Computed values

r²SCAN+D3(BJ) run on monoclinic Sb4Se4Br3Cl [#8] finished: density = 5.053 g/cm³, mean distance to the nearest neighbour = 2.835 Å, lattice constant a = 26.39 Å, lattice constant b = 4.009 Å, lattice constant c = 6.939 Å, β of the conventional cell = 105.2 °
r2SCAN run on tetragonal Cs2Ca2AsSb [#99] finished: lattice constant a = 5.316 Å, lattice constant c = 8.603 Å, density = 3.706 g/cm³, mean distance to the nearest neighbour = 3.320 Å
PBEsol run on monoclinic Fr2Ag5AuS4 [#12] (remark: doubtful) finished: mean electron mass = 0.44 m_e
r²SCAN+rVV10+SOC run on TiSnPtSe6 [P312], at 3 GPa finished: calculated band gap = 0.00 eV
vdW-DF-C09 run on rhombohedral lanthanum ferrite [#167], -1.2% (0001) biaxial strain finished: net moment = 0.67 μB/atom; vs experiment: unstrained LaFeO3 (orthorhombic perovskite, Pnma): saturation moment per atom = 0.0088 μB (single crystal, in a saturating field, weak ferromagnetic moment of canted antiferromagnet, bulk)
HSE06 run on monoclinic AlGaTa2O8 [#8] finished: calculated smallest direct gap = 6.083 eV
HISS run on rhombohedral Sr2Au3Ge [#166], +0.75% (0001) biaxial strain (remark: without LO-TO splitting) finished: top optical phonon = 142 cm-1
rev-vdW-DF2 run on monoclinic TaTi3CN [#8] finished: density of states within about 0.2 eV of the Fermi level = 0.743 states/eV per atom